{"formula": "clean (110) surface of molybdenum", "case": "one impact of a neutral 5 eV Cl atom, normal incidence, impact line 0.87 Å from a top Mo atom and 0.84 Å from another Mo atom 2.1 Å below the top, slab at 0 K, at peak force on the projectile", "xc": "r2SCAN molecular dynamics", "remark": "one trajectory, not a mean", "force on the projectile [eV/Å]": 25.8, "distance from the projectile to the nearest Mo atom [Å]": 1.75, "depth of the projectile (below the host's highest atom, negative above it) [Å]": -1.47, "kinetic energy of the projectile [eV]": 2.76}
{"formula": "hydroxylated monoclinic HfO2(001), with 7.6 bridging OH per nm²", "case": "one impact of a neutral 25 eV Ar atom, incident along the normal, aimed at a point 0.1 Å from the highest Hf atom, on a line that passes 1.83 Å from O at the top and 1.78 Å from O 0.3 Å below the top, slab at 0 K, at the moment of the greatest force on the projectile", "xc": "r2SCAN molecular dynamics", "remark": "one trajectory, not a mean", "force on the projectile [eV/Å]": 66.1, "distance from the projectile to the nearest Hf atom [Å]": 1.60, "depth of the projectile (below the host's highest atom, negative above it) [Å]": -0.33, "kinetic energy of the projectile [eV]": 2.20}
{"formula": "α-cristobalite SiO2(101) with trimethylsiloxy and OH coverages of 2.4 and 2.4 nm⁻²", "case": "one impact of a neutral 50 eV Ar atom, incident along the normal, on a line that passes 1.79 Å from H 0.4 Å above the top and 1.19 Å from H 0.1 Å below the top, slab at 0 K, at the moment of the greatest force on the projectile", "xc": "r2SCAN molecular dynamics", "remark": "one trajectory, not a mean", "force on the projectile [eV/Å]": 51.9, "distance from the projectile to the nearest Si atom [Å]": 1.52, "kinetic energy of the projectile [eV]": 14.28}